Calculated properties

Q: What does GGA-PBE give for the ordered Hf₀.₅Ti₀.₅O₂(110) surface in I4₁/amd, tetragonal (7.2 Å film)?
A: The conduction band minimum below the vacuum level is 4.51 eV.

Task: estimate the GGA-PBEsol result for the Al₃P₂As(11-20) surface in P3m1, trigonal (5.9 Å film).
Answer: conduction band minimum below the vacuum level 5.22 eV

Q: What does GGA-PBE give for the ordered Si₀.₅Ge₀.₂₅Sn₀.₂₅(11-20) surface in P3m1, trigonal (8.1 Å film, hydrogen-capped)?
A: The conduction band minimum below the vacuum level is 3.27 eV.

Task: estimate the PBE+D3(BJ) result for an ultrathin sheet of GaS in R-3m, rhombohedral (1 layer).
Answer: conduction band minimum below the vacuum level 3.72 eV

Task: estimate the HSE06@PBE result for the cubic SrF₂(110) surface (4.1 Å film).
Answer: conduction band minimum below the vacuum level 1.01 eV

Q: What does GGA-PBE give for the wurtzite AlAs(10-10) surface in P6₃mc, hexagonal (14.0 Å film)?
A: The conduction band minimum below the vacuum level is 3.83 eV.
Measurements on AlAs (F-43m) find an electron affinity of 3.5 eV (approximate value).

Task: estimate the LDA result for the Na₂SO₄-V(010) surface (4.8 Å film).
Answer: conduction band minimum below the vacuum level 2.06 eV

Q: What does rev-vdW-DF2 give for an ultrathin sheet of ordered GaTe₀.₅Se₀.₅ in P-3m1, trigonal (3 layers) (remark: doubtful)?
A: The conduction band minimum below the vacuum level is 4.42 eV.

Task: estimate the LDA result for a (11-20) slab of AlBN₂ (about 7 Å thick ({110} on the underlying cubic axes)).
Answer: conduction band minimum below the vacuum level 3.21 eV

Q: What does GGA-PBEsol give for the AlGa₅N₆(10-10) surface in P31m, trigonal (4.8 Å film)?
A: The conduction band minimum below the vacuum level is 4.22 eV.

Q: What does PBE+D3(BJ) give for the ordered Ge₀.₅Si₀.₅O₂(110) surface in C222₁, orthorhombic (10.2 Å film)?
A: The conduction band minimum below the vacuum level is 4.36 eV.

Q: What does PW91 give for the TaLi₂SbO₆(11-20) surface in R-3, rhombohedral (10.4 Å film)?
A: The conduction band minimum below the vacuum level is 4.96 eV.

Q: What does MS2 give for a sheet of VReSe4?
A: The conduction band minimum below the vacuum level is 4.25 eV.

Q: What does GGA-PBEsol give for the (11-20) surface of Ga2Al3As4Sb in R3m (8.2 Å film)?
A: The conduction band minimum below the vacuum level is 4.24 eV.

Task: estimate the GGA-PBEsol result for the (010) surface of Ge2STe in Cm (11.9 Å film).
Answer: conduction band minimum below the vacuum level 4.13 eV

Task: estimate the optB88-vdW result for the (11-20) surface of GaBP2 in R3m (3.5 Å film).
Answer: conduction band minimum below the vacuum level 4.01 eV